Computed values

## zinc(II) oxide (ZnO), nitrogen interstitial, q = +1, point group Cs
RPBE at r²SCAN's lattice results
N–O bond length at the defect: 1.268 angstrom

## CuAu-I ordered InGaAs2 (P-4m2), interstitial H next to interstitial H, an ordered alloy, in its lowest form at each charge
HSE06 results
remark: not checked against measurements
lowest eigenvalue of the elastic dipole tensor in charge state 0 (positive for lattice expansion): 2.3 eV
intermediate principal elastic dipole component, charge 0 (sign convention: positive = expansive): 2.3 eV
P1 in the 0 charge state (elastic dipole principal values ordered P1 ≥ P2 ≥ P3, positive for dilatation of the crystal): 2.6 eV